DFT results

[DFT (PBEsol)] copper indium aluminum telluride Cu2InAlTe4 in #121 (remark: without LO-TO splitting): top zone-centre optical mode = 325 cm⁻¹
[rVV10] CaZnAsCl in #166 (remark: without LO-TO splitting): top zone-centre optical mode = 260 cm⁻¹
[PET-OMAD-S (machine-learned potential)] CdSn4Te5 in I4 (remark: without LO-TO splitting): top zone-centre optical mode = 111 cm⁻¹
[PET-MAD-S 1.6 (machine-learned potential)] hafnium titanium carbide HfTi4C5 in #139 (remark: without LO-TO splitting): top zone-centre optical mode = 654 cm⁻¹
[MACE-MPA-0 (machine-learned potential)] rubidium yttrium thallium sulfide RbY2TlS4 in #187 (remark: without LO-TO splitting): top zone-centre optical mode = 315 cm⁻¹
[PET-OMat-S (machine-learned potential)] Zr4AuGa intermetallic in #124 (remark: without LO-TO splitting): top zone-centre optical mode = 212 cm⁻¹
[SevenNet-0 (machine-learned potential)] La3RhNi2Sn3 in P-62m (remark: without LO-TO splitting): top zone-centre optical mode = 206 cm⁻¹
[DFT (PBEsol)] Mg2Zn3SSe4 in #44 (remark: without LO-TO splitting): top zone-centre optical mode = 361 cm⁻¹
[r2SCAN meta-GGA] InAlSe2 in R3m (remark: without LO-TO splitting): top zone-centre optical mode = 344 cm⁻¹
[PET-OMat-S+D3(BJ) (machine-learned potential)] In2Ga4As3Sb3 in #157 (remark: without LO-TO splitting): top zone-centre optical mode = 241 cm⁻¹
[MACE-MPA-0 (machine-learned potential)] magnesium manganese silicide MgMnSi in #129 (remark: without LO-TO splitting): top zone-centre optical mode = 303 cm⁻¹
[MACE-MPA-0 (machine-learned potential)] ScSbO4 in P21/c (remark: without LO-TO splitting): top zone-centre optical mode = 743 cm⁻¹
[DFT (PBEsol)] VIr3In2 intermetallic in #123 (remark: without LO-TO splitting): top zone-centre optical mode = 289 cm⁻¹
[MEAM (force field)] FeCo3Ni4 intermetallic in #160 (remark: without LO-TO splitting): top zone-centre optical mode = 304 cm⁻¹
[DFT (PBEsol)] TaNi6Cu5 in P2/m (remark: without LO-TO splitting): top zone-centre optical mode = 277 cm⁻¹
[MACE-MPA-0 (machine-learned potential)] Mn3Pt2Ni5 in Pmmm (remark: doubtful: it relaxed to a cell whose proportions differ from the given one's by over 8%; without LO-TO splitting): top zone-centre optical mode = 251 cm⁻¹
[MACE-MPA-0 (machine-learned potential)] zirconium zinc antimonide Zr6ZnSb2 in #189 (remark: without LO-TO splitting): top zone-centre optical mode = 187 cm⁻¹
[MACE-MPA-0 (machine-learned potential)] Zn5S2SeTe2 in #119 (remark: without LO-TO splitting): top zone-centre optical mode = 281 cm⁻¹
[DFT-LDA] titanium germanide Ti3Ge in #63 (remark: without LO-TO splitting): top zone-centre optical mode = 293 cm⁻¹
[DFT (PBEsol)] Ti2NiAl intermetallic in #139 (remark: without LO-TO splitting): top zone-centre optical mode = 323 cm⁻¹
[SevenNet-0 (machine-learned potential)] magnesium tantalum nitride Mg2TaN3 in #15 (remark: without LO-TO splitting): top zone-centre optical mode = 780 cm⁻¹
[DFT (PBEsol)] Ga2Al3AsSb4 in #8 (remark: without LO-TO splitting): top zone-centre optical mode = 339 cm⁻¹
[DFT (PBEsol)] Nb2W6Mo3 intermetallic in #12 (remark: without LO-TO splitting): top zone-centre optical mode = 260 cm⁻¹
[DFT (PBEsol)] palladium selenide Pd3Se in #63 (remark: without LO-TO splitting): top zone-centre optical mode = 265 cm⁻¹
[MACE-MPA-0 (machine-learned potential)] Sn2GeSi in P-3m1 (remark: without LO-TO splitting): top zone-centre optical mode = 302 cm⁻¹
[DFT (PBEsol)] La2Cu3Ga6 intermetallic in #189 (remark: without LO-TO splitting): top zone-centre optical mode = 234 cm⁻¹
[r2SCAN meta-GGA] NiAlNO in #129 (remark: without LO-TO splitting): top zone-centre optical mode = 801 cm⁻¹
[DFT (PBEsol)] YPt2Ga intermetallic in #194 (remark: without LO-TO splitting): top zone-centre optical mode = 196 cm⁻¹
[rVV10] tin zirconium oxide SnZrO3 in #148 (remark: without LO-TO splitting): top zone-centre optical mode = 632 cm⁻¹
[PET-OMat-S (machine-learned potential)] Pt7Ni2 intermetallic in #162 (remark: without LO-TO splitting): top zone-centre optical mode = 202 cm⁻¹
[PET-OMat-S+D3(BJ) (machine-learned potential)] RhAsP in #4 (remark: without LO-TO splitting): top zone-centre optical mode = 452 cm⁻¹
[r2SCAN meta-GGA] calcium iridium cobalt silicide CaIrCoSi2 in #119 (remark: without LO-TO splitting): top zone-centre optical mode = 422 cm⁻¹